[hybrid DFT (HSE06)] monoclinic ZrO2 (space group P21/c, No. 14), -1.2% uniaxial strain along [010]: calculated band gap = 5.28 eV; vs measured: unstrained ZrO2 (monoclinic, P21/c): band gap 5.83 eV (direct)
[DFT (r2SCAN)] trigonal AlSiP (space group P3m1, No. 156): calculated lowest direct bandgap = 2.307 eV
[DFT (r2SCAN)] orthorhombic Mg3CaO4 (space group Pmmm, No. 47): cell volume per atom = 10.5 Å3/atom
[HSE03] trigonal CaNi2PdZn2 (space group P-3m1, No. 164): lowest zone-center optical phonon frequency (negative if imaginary) = 94.85 cm⁻¹